Computed values

HSE06 ΔSCF on r2SCAN+rVV10 geometries predicts that a Ti atom (bonded to 4 Cl, and to 2 N of the surface) of intact adsorbed TiCl4 on clean GaN(10-10) (coverage 1.01 per nm²) (remark: not checked against measurements; partly dissociated, with a bond stretched by over 18%; less sure, as electrons probably drifted into a level that the hole pulls down; less sure for a transition metal in a compound) has a Ti 2p3/2 binding energy shift relative to Ti bonded to 4 Cl in gas-phase TiCl4 of -2.75 eV.
RPBE ΔSCF on r2SCAN+rVV10 geometries predicts that a surface Ti atom (bonded to 8 Si, and to N of the adsorbate; 0.1 Å above the adsorbate-free surface's top heavy atom; one of 2 alike) beside intact adsorbed HfCp(NMe2)3 on bare C54-phase TiSi2(001) (coverage 0.64 per nm²) (remark: its lab check passed, but had no case like this; the thin slab distorts; the surface is metastable, as it has a lower form; partly dissociated, with a bond stretched by over 18%; at best metastable, as a reacted form is lower) has a Ti 2p3/2 BE shift from the substrate signal of 0.68 eV.